Simulation summary

[PBEsol] zinc-blende boron nitride, Sb on the B site (Sb(B)), charge +1, 1 unpaired electron (remark: from a small supercell, whose images affect the defect strongly): radial distance R of the 3 nearest N atoms from Sb = 1.91 angstrom, force constant k of the Sb–N stretch (3 nearest N atoms) = 26.3 eV/Å², 4th shortest Sb–N interatomic distance = 1.93 angstrom, Sb–N stretching force constant for the 4th nearest N atom = 28.0 eV/Å²